First-principles data

Formula & Symmetry & System & Method & Remark & Result \\
\hline
baddeleyite-type hafnia & - & gold atom occupying a hafnium lattice site, net spin moment: 1 μB for charge 0, 0 μB for charge -1 & HISS & one charge is never the lowest (negative U); this method missed its lab check & charge-state transition level (0/-) referenced to the VBM 1.69 eV; charge-state transition level (0/-) under the CBM 4.88 eV \\
dried amorphous SiO2, with strained, exposed Si and 1.4 free OH per nm² & - & reaction SiMe3(NMe2) → SiMe3* + NMe2* (opening one of the surface's Si-O bonds; SiMe3(NMe2) = (dimethylamino)trimethylsilane), 1.45 nm² cell, gas at 10 Pa & transition-state theory on HSE06-D3(BJ)//r²SCAN+rVV10 & r2SCAN+rVV10 missed its lab check on sticking probabilities; a lower path may exist; an unconfirmed saddle; one patch of a glass that a learned potential made; the slab has a lower form; with estimated vibrations & log10(r$_{net}$ / s⁻¹) per site at 150 °C, competing reactions neglected 3.9; log10(r$_{net}$ / s⁻¹) per site at 250 °C, competing reactions neglected 4.3; log10(r$_{net}$ / s⁻¹) per site at 350 °C, competing reactions neglected 4.3; log10(r$_{net}$ / s⁻¹) per site at 450 °C, competing reactions neglected 4.1 \\
beta-silicon nitride & - & complex of a magnesium atom occupying a silicon lattice site and hydrogen in an interstitial position, charge 0, spin 1/2, about Cs symmetry, nucleus: Si with 4 N at 1.73 to 1.74 Å, 3.33 Å from the atom with the most spin, mean of 2 alike & DD-PBE0 on HSE06 geometries & the isotropic part lacks core polarization & Si-29 contact hyperfine constant 3.68 MHz; b(²⁹Si) (A∥ = a + 2b) -0.60 MHz \\
CdTe & F-43m & Na on Cd's site at the intrinsic stacking fault on (111), charge -1 & r²SCAN & - & Q$_{Bader}$(Na), site nearest the fault plane 0.82 e; d$_{min}$(Na–X) at the site nearest the fault plane, X = any neighboring atom 2.955 Å; Bader charge of Na far from the fault 0.82 e; d$_{NN}$(Na) far from the fault 2.949 Å \\
RuAl & Pm-3m & free-standing 1.05 nm thick (110) film, 5 atomic layers, with 7.9 Cl atoms/nm² adsorbed in an ordered layer on the top face, 300 K, current along [1-10] & r²SCAN & not checked against measurements; magnetic here, unlike the bulk, perhaps spuriously; functionals differ widely on its moments; the adsorbed atoms are so close that they probably repel and overlap & Sharvin conductance per unit width 10.2 G₀/nm; ballistic electrical conductance divided by cross-section area 0.750 ×10¹⁵ S/m²; ratio of ballistic conductance per cross-sectional area to that of the bulk 0.551; CRTA conductivity divided by the bulk value at identical τ 0.334; G↑/(G↑ + G↓) in the ballistic limit (↑ = majority spin) 41 %; ballistic conductance ratio G/G$_{clean}$ (same crystallographic direction) 0.818 \\
polar Pca2_1 Hf$_{0.5}$Zr$_{0.5}$O$_{2}$(111) slab between the (0001) faces of two ruthenium electrodes shorted together & - & 6 cation planes thick, ordered alloy, hcp Ru strained to fit the film, abrupt single-domain model, polarization counted from cubic fluorite, with Si in place of all the outermost cations at its top interface, polarized away from the top interface & LDA on r²SCAN+rVV10 geometries & not checked against measurements; the film became distorted at an interface & n-type Schottky barrier shift at the top interface with respect to the stoichiometric case -0.15 eV \\
cyclo-CH$_{2}$CH$_{2}$CH$_{2}$CHCHCH adsorbed on Co(0001) & - & - & rev-vdW-DF2 & - & q$_{ads}$ (Bader) -0.34 e; ΔΦ upon adsorption (1 adsorbate per 0.85 nm²) -1.09 eV; ω$_{max}$ of the adsorbate (harmonic) 2973 cm-1 \\
electron-induced heterolytic dissociation PH(SiH$_{3}$) → PH⁻ + SiH$_{3}$⁺ in the gas phase & - & - & B2GP-PLYP-D3(BJ)//ωB97X-D3(BJ) & not checked against measurements & thermodynamic energy threshold E$_{thr}$ at 0 K 9.89 eV \\